Q: What does HSE03 give for Mo5Ni6Al (Immm, #71)?
A: The calculated energy gap is 0.0 eV.

Q: What does r2SCAN-L give for Hf4NbSe5Te5 (P3m1, #156)?
A: The calculated energy gap is 0.0 eV.

Task: estimate the OFR2 result for Co4LiIn3 (P4/mmm, #123).
Answer: calculated energy gap 0.0 eV

Q: What does LDA give for WHfSi3C5 (P3m1, #156)?
A: The calculated energy gap is 0.0 eV.

Q: What does revPBE0 give for Ag4SF2 (I4/mmm, #139)?
A: The calculated energy gap is 2.9 eV.

Q: What does HSE06 give for TaCrGe (P-62m, #189)?
A: The calculated energy gap is 0.0 eV.

Q: What does vdW-DF3-opt1 give for Ti2WCo6Ni3 (R3m, #160)?
A: The calculated energy gap is 0.0 eV.

Task: estimate the HISS result for L10 VRh (+2% axial strain along [100] at fixed cross-section).
Answer: calculated energy gap 0.0 eV

Task: estimate the r2SCAN result for Sn6GeSi5 (P3m1, #156) (under biaxial strain of +1.5% in the (11-20) plane, other dimensions fixed).
Answer: calculated energy gap 0.0 eV

Q: What does HSE06 give for Hf4CoNi3Si4 (Pmm2, #25) (same cell size and shape as V4CoNi3Si4)?
A: The calculated energy gap is 0.0 eV.

Q: What does r2SCAN give for CaPdCuGa2 (I-4m2) (at 5 GPa)?
A: The calculated energy gap is 0.0 eV.

Q: What does r2SCAN give for Ge2S3H2 (R-3, #148) (under biaxial strain of +1.5% in the (0001) plane, other dimensions fixed)?
A: The calculated energy gap is 2.9 eV.